Computed values

According to r²SCAN, an O atom (neighbours Ga at 1.88 Å (which has 5 O), Zn at 2.07 Å (5 O), In at 2.08 Å (5 O), Zn at 2.27 Å (5 O); 3.16 Å from the defect) at an O vacancy (charge +2; the missing O was bonded to 3 In; nearest metals In at 2.5 Å, In at 2.6 Å, In at 3.0 Å, Zn at 3.2 Å and Zn at 3.4 Å) in non-crystalline In–Ga–Zn oxide with [In]:[Ga]:[Zn] = 3:1:2 (remark: not checked against measurements; a learned potential made the glass; without the cell's charged background, about 0.2 eV higher per unit of positive charge; with the core hole its sign may differ) has an initial-state O 1s core-level binding energy shift relative to the O average in the defect-free film of 0.09 eV and an O 1s binding energy shift in the initial-state approximation, relative to the same atom without the defect of -0.31 eV. At the HSE level, La on Al's site next to Y on Al's site in α-Al2O3 (R-3c) (charge +1, spin 1/2, about C1 symmetry) shows a summed spin population Σρ(Al) of -0.01 electrons, a summed spin population Σρ(La) of 0.03 electrons, a summed spin population Σρ(O) of 0.98 electrons and a summed spin population Σρ(Y) of -0.01 electrons. According to r²SCAN+rVV10, a loss peak (mostly the O-H stretch of OH bonded to Ga) in the infrared difference spectrum (after less before, reacting groups only, field normal to the surface, 20 cm-1 line width) of the step O-H* + WF6 → O-WF5* + HF on amorphous InGaZnO4 with a surface OH density of 6.9 nm⁻² (1.2 nm² cell) (remark: such values missed their lab check in r2SCAN+rVV10; one small patch, and a learned potential made the glass; the product may have lower forms) has a harm. freq. of 3814 cm^-1. According to collision-limit rate theory on CCSD(T)//ωB97X-D3(BJ), the protonolysis reaction WO(NH2)F3(g) + NH3(g) → WO(NH2)2F2(g) + HF(g) (remark: the same calculation in ωB97M-V missed its lab check on rates; no saddle was found, and the real rate may be far lower) has a log10 of an upper bound on the high-pressure-limit rate coefficient in cm³ molecule⁻¹ s⁻¹ at 100 °C of -14.2, a log10 of an upper bound on the high-pressure-limit rate coefficient in cm³ molecule⁻¹ s⁻¹ at 200 °C of -13.3, a log10 of an upper bound on the high-pressure-limit rate coefficient in cm³ molecule⁻¹ s⁻¹ at 300 °C of -12.6 and a log10 of an upper bound on the high-pressure-limit rate coefficient in cm³ molecule⁻¹ s⁻¹ at 400 °C of -12.1. At the r²SCAN level, cleavage along the (210) plane of N1 Zr1 (#225) (cut between atomic planes 1.03 Å apart, with Zr and N outermost on both sides) (remark: r2SCAN probably overstates the clean faces' magnetism) shows an unrelaxed separation energy at an opening displacement of 1.05 Å of 3.051 J/m2, an unrelaxed separation energy at an opening displacement of 1.4 Å of 3.812 J/m2, an unrelaxed separation energy at an opening displacement of 1.9 Å of 4.433 J/m2, an unrelaxed separation energy at an opening displacement of 2.6 Å of 4.817 J/m2, an unrelaxed separation energy at an opening displacement of 3.6 Å of 5.047 J/m2 and an energy per unit area to pull the two halves far apart without relaxation of 5.192 J/m2. At the G0W0@ωB97X-D3(BJ)//ωB97X-D3(BJ) level, gaseous PH2(hmds) (name: (bis(trimethylsilyl)amino)phosphine) shows an ionization energy of occupied level 7, counted from the highest, degenerate levels grouped of 13.4 eV, an ionization energy of occupied level 8, counted from the highest, degenerate levels grouped of 13.7 eV, an ionization energy of occupied level 9, counted from the highest, degenerate levels grouped of 14.1 eV, an ionization energy of occupied level 10, counted from the highest, degenerate levels grouped of 14.4 eV, an ionization energy of occupied level 11, counted from the highest, degenerate levels grouped of 14.7 eV and an ionization energy of occupied level 12, counted from the highest, degenerate levels grouped of 15.0 eV. At the ωB97M-V//r²SCAN+rVV10 level, the reaction O-H* + TiF4 → O-TiF3* + HF (first ligand exchange) on hydroxylated anatase TiO2(001) with 4.7 terminal OH/nm² (1.28 nm² cell) (remark: r2SCAN+rVV10 missed its lab check on barriers; the saddle covers only part of the step) shows an Ea from the adsorbed state of 0.59 eV, a TS energy vs. separated reactants of -0.48 eV, an energy barrier of the reverse surface reaction, from adsorbed products of 0.15 eV and an overall barrier height, largest energy difference between any state and a later, higher one, counting desorption of 0.77 eV. According to HSE, V_O + H near the interface of a-ZrO2 on a-Al2O3 (0.1 Å into the amorphous Al2O3 from interface 1) (remark: one site in one model; includes a wider rearrangement of the stack; a lower structure may be missing; the passivant doesn't stay bonded at the defect; its depth differs with its charge; not checked against measurements) has a passivation energy with respect to molecular H2 for EF at midgap of amorphous ZrO2 (exothermic < 0) of -0.83 eV. At the HSE level, interstitial O near the SiO2/4H-SiC interfaces on both polar faces (0.3 Å into the 4H-SiC from interface 1, the Si face, (0001), of 4H-SiC against SiO2, bonded to 1 C + 1 Si at charge 0, bonded to 2 Si at charge -2, Fermi level at the VBM of 4H-SiC, against O2 molecules) (remark: one site in one model; the defect moves or rebonds away from this site; its depth differs with its charge; not checked against measurements) shows a formation energy, charge state -2 of 4.06 eV. At the r²SCAN-D4//ωB97X-D3(BJ) level, the reactant complex of the gas-phase oxidative addition Ir(hfac)(CO) + N2H4 → Ir(hfac)(NH2)2(CO) (singlet; hfac: hexafluoroacetylacetonate) (remark: not checked against measurements) shows an enthalpy at 298 K with respect to the infinitely separated reactants of -237.7 kJ/mol. At the PBEsol ΔSCF on HSE06 geometries level, an O atom (bonded to 1 Al at 1.74 Å and 2 Hf at 2.09 to 2.32 Å; 2.6 Å from the defect's centre; 1.0 Å into the amorphous HfO2 from the interface) at an O vacancy with added H (charge -1; 0.3 Å into the amorphous HfO2 from the interface) in a stack of bilayer of a-HfO2 on top of a-Al2O3 (remark: atoms' shifts narrowly missed their lab check; one small model of the interface; includes a wider rearrangement of the stack) shows an O 1s binding energy shift with respect to the same atom without the defect of -0.17 eV, an O 1s chemical shift due to initial-state effects, relative to the same atom in the defect-free system of -0.07 eV and a final-state (screening) contribution to the O 1s binding energy shift relative to the same atom in the defect-free structure of -0.10 eV. According to r²SCAN on HSE06 geometries, Y on the Ge site in α-quartz GeO2 (charge +1, spin 1, about C1 symmetry, nucleus: O with 1 Ge at 1.81 Å and 1 Y at 2.44 Å, 2.91 Å from the atom with the most spin) (remark: a lower, rearranged state exists; the ground state is unsure; in a test radical the isotropic part was over 25% off the all-electron value) has a ¹⁷O A_iso of -48.0 MHz and an anisotropic part b of the ¹⁷O hyperfine interaction (A∥ = a_iso + 2b) of -62.9 MHz. According to r²SCAN, an Ar interstitial in Mo3 Si1 (#223) (most stable site, Ar next to 3 Mo and 2 Si) has a lowest of the three local vibrational mode energies of Ar (host atoms fixed) of 27 meV, an Ar LVM energy (middle of 3 modes, fixed host) of 49 meV and a highest of the three localised-mode energies of argon (frozen host) of 49 meV. According to ωB97X-D3(BJ), the product complex for the gas-phase ligand-exchange reaction SiHCl3 + Ga(CH3)3 → SiHCl2CH3 + Ga(CH3)2Cl (singlet) has a r_Si–Cl (bond cleaved in the reaction) of 3.46 Å, a MBO of the Si–Cl bond that breaks in the reaction of 0.05, a r_Ga–C (bond cleaved in the reaction) of 4.07 Å, a MBO of the Ga–C bond that breaks in the reaction of 0.00, a Si–C distance (bond formed in the reaction) of 1.84 Å and a Mayer bond order (MBO) of the Si–C bond created during the reaction of 1.17. At the ωB97M-V/SMD//B3LYP-D4 level, H3PO4-assisted hydrolysis of the Si–N bond in the SiCN cluster model Si(OH)3-NHSi(CH3)3 in aqueous solution (3 further explicit waters, etchant at 1 mol/L, associative path) (remark: this method missed its lab check; ωB97M-V's Si-N barriers are far below those from measured etch rates) shows a Gibbs energy of activation at 25 °C taken as the largest increase from the reactants or any preceding minimum of 31.0 kJ/mol, a log10 of the Eyring rate constant per bond (s⁻¹) at 25 °C and 1 M etchant of 7.4 and a log k2 (Eyring, per bond, k2 in M⁻¹ s⁻¹, 25 °C, infinite dilution) of 7.7. At the rev-vdW-DF2 level, subsurface interstitial S under the Al-terminated γ-TiAl(110) surface (indices of the four-atom cell, 1.5 S atoms/nm², most stable site 2.15 to 5 Å deep) (remark: this method missed its lab check on pure metals; metastable, as a structure with a displaced host atom lies lower) shows a S absorption energy relative to H2S(g) − H2(g) (negative if exothermic) of 0.49 eV and a ΔE relative to on-surface S of 2.79 eV.